AlGeP (P3m1), Sn substituting for Ge (next to 1 Al and 3 Ge), 1 in 8 | DFT (LDA) (remark: doubtful: it includes the strain energy of another functional's geometry) | ΔE_sub 0.5 eV
BaAg2Al, (11-20) slab, thickness ≈ 11 Å, indices referred to the ordered cell, Cu substituted for the outermost Ag | BLYP | electronic density of states near the Fermi level (within about 0.2 eV) 0.698 states/eV per atom
GaS (Pnnm) | DFT-PBEsol | calculated widest gap in the density of states around EF 1.865 eV | calculated gap between the highest occupied and lowest unoccupied levels 1.865 eV [measured: GaS (β): band gap 2.5 eV (indirect)]
YSnSi (Fdd2, orthorhombic) | HISS | electronic density of states near the Fermi level (within about 0.4 eV) 0.336 states/eV per atom